Simulation summary

## monoclinic ordered Hf0.5Zr0.5N [C2/m]
PBEsol results
formation energy per atom: -1.98 eV atom⁻¹

## Ba2CaF6 [P-3m1], (11-20) surface, 8.5 Å film
PET-MAD-S 1.6 (machine-learned potential) results
specific surface energy: 0.44 J m-2

## W2SSe3 [P-1], neutral S vacancy, 24-atom cell
PBE0@PBE results
computed largest eigenvalue gap in the neighborhood of the Fermi level: 1.714 eV
computed E_gap (HOMO-LUMO): 1.714 eV

## trigonal ordered W0.5Mo0.5STe [P3m1], Bi on the Te site (Bi_Te) (next to 3 Mo), 1 out of 8
PBE+D3(BJ) results
substitution energy: 1.17 eV

## monoclinic ordered Sn0.25Ge0.75S0.5Se0.5 [Pm], neutral Ge on the S site (Ge_S) (next to 1 Ge and 2 Sn), supercell size: 32 atoms
PBE0@PBE results
computed E_gap (HOMO-LUMO): 1.012 eV

## orthorhombic PtPd5Si3 [Amm2], (010)-oriented surface, 22.4 Å slab
PBE results
specific surface energy: 1.38 J m-2

## Ag2InN2I [I-4m2], (100) surface, 8.5 Å film
PET-OMAD-S (machine-learned potential) results
specific surface energy: 0.56 J m-2

## orthorhombic NbSnS2Se2 [Pmm2]
PET-OMAD-S (machine-learned potential) results
remark: doubtful: it includes the strain energy of another functional's geometry
formation energy per atom: -0.50 eV atom⁻¹

## rhombohedral TiAl2GaO6 [R3]
MACE-MPA-0 (machine-learned potential) results
volume: 9.5 Å3/atom

## rhombohedral BiSbSe2Te [R3m]
PBE+D3(BJ) results
c13: 26.32 GPa
c33: 47.75 GPa
c44: 33.13 GPa
Poisson's ratio (Hill): 0.243

## vacancy-ordered double perovskite Cs2PtBr6 [Fm-3m], (110) surface, 15.0 Å film
PBEsol results
EA: 5.09 eV

## ferroelectric LiTaO3
HSE06@PBE results
computed largest eigenvalue gap in the neighborhood of the Fermi level: 5.678 eV
computed E_gap (HOMO-LUMO): 5.678 eV
expt.: band gap 4.8 eV